DFT results

PET-OMat-S (machine-learned potential) predicts that Mg₃BN₃(110) (P4/mmm) (t_film = 6.5 Å) has a surface energy σ of 0.68 J/m².
r2SCAN gives MoNiO₄(110) (Cmcm) (t_film = 4.7 Å) a surface energy σ of 0.68 J/m².
r2SCAN gives the (010) surface of BeZnS2 (Pmn21) (14.5 Å film) a surface energy σ of 0.62 J/m².
SevenNet-l3i5 (machine-learned potential) predicts that Ga₄CoSc₅(110) (P4/mmm) (t_film = 4.5 Å) has a surface energy σ of 0.93 J/m².
EAM (force field) gives the (100) surface of ZrPd3 (I4/mmm) (4.0 Å film) a surface energy σ of 1.74 J/m².
r2SCAN+SOC gives Sn₆Rh₄Ba(001) (I4̄2m) (t_film = 4.8 Å) (remark: doubtful: it includes the strain energy of another functional's geometry) a surface energy σ of 1.02 J/m².
r2SCAN gives Fr₅HF₄(110) (I4/m) (t_film = 13.7 Å) a surface energy σ of 0.21 J/m².
r2SCAN predicts that Nb₂CN(100) (Imm2) (t_film = 6.0 Å) has a surface energy σ of 2.85 J/m².
LDA gives the (100) surface of Ga2BAs2Sb (Imm2) (3.9 Å film) (remark: doubtful: it includes the strain energy of another functional's geometry) a surface energy σ of 0.73 J/m².
r2SCAN gives the (010) surface of Hf2WTiO8 (Immm) (10.0 Å film) (remark: doubtful) a surface energy σ of 1.23 J/m².
r2SCAN predicts that the (100) surface of GdFe2B2 (I4/mmm) (5.4 Å film) has a surface energy σ of 2.40 J/m².
PBEsol predicts that AlTa₄Si(100) (I422) (t_film = 9.3 Å) has a surface energy σ of 3.07 J/m².